Simulation summary

HInO2 (P2_13, no. 198) by PBE0 => theoretical largest energy gap near the Fermi level 4.101 eV, theoretical HOMO-LUMO energy gap ΔEHL 4.101 eV [measured: HInO2 (phase not stated): band gap = 3.7 eV]
(110) Zn5CuAg4 surface (P4/mmm, no. 123), 4.2 Å slab by HISS => theoretical energy band gap 0.00 eV
FeNbSe2 (P2_1/c, no. 14), two-dimensional crystal, number of layers: 1 by LDA => magnetic moment 0.47 μB/atom
(100) Ba2TeH2 surface (I4/mmm, no. 139), 13.0 Å slab by LDA (remark: doubtful: it includes the strain energy of another functional's geometry) => surface energy σ 0.81 J/m^2